HSE06 + SOC run on LaMgSn2 (I-42m, No. 121), holes finished: thermopower at 600 K for a doping level of 1e+18 cm⁻³ = 4 μV K⁻¹, thermopower at 600 K for a doping level of 1e+19 cm⁻³ = 4 μV K⁻¹, thermopower at 600 K for a doping level of 1e+20 cm⁻³ = 6 μV K⁻¹, thermopower at 600 K for a doping level of 1e+21 cm⁻³ = 23 μV K⁻¹
DFT-r2SCAN run on BaCaPb (Pnma, No. 62), for T = 300 K finished: lattice thermal conductivity along the a axis within a single 100 nm grain = 1.1 W/m·K, lattice thermal conductivity along the b axis within a single 100 nm grain = 1.6 W/m·K, c-axis lattice thermal conductivity of a single 100 nm grain = 1.2 W/m·K
PBEsol+U run on double perovskite La2NiRuO6 finished: static relative permittivity = 21.5
r2SCAN+rVV10 run on InCl2 (Pnna) finished: average on-site harmonic force constant for indium = 113 N/m, average on-site harmonic force constant for chlorine = 69 N/m
DFT-r2SCAN run on CaY4Si3O13 (P63) (remark: without LO-TO splitting) finished: highest Γ-point phonon frequency = 1049 cm^-1
r2SCAN+rVV10 run on GaCl2 (Pnna, No. 52) finished: constant-volume specific heat capacity at 298 K = 0.499 J/(g K)
r2SCAN+rVV10 run on PtTe2F (C2/m, No. 12), for T = 300 K finished: third-order anharmonic force in classically sampled thermal configurations as a percent of the harmonic force = 18, Γ_4ph as a percentage of Γ_total for heat-carrying phonons = 8, percentage of κ_lat carried by phonon coherences = 2
HSE06 + SOC run on YBi2InO6 (P2_1/c, No. 14), CB electrons finished: thermopower at room temperature for a doping level of 1e+18 cm⁻³ = -620 μV K⁻¹, thermopower at room temperature for a doping level of 1e+19 cm⁻³ = -422 μV K⁻¹, thermopower at room temperature for a doping level of 1e+20 cm⁻³ = -227 μV K⁻¹, thermopower at room temperature for a doping level of 1e+21 cm⁻³ = -63 μV K⁻¹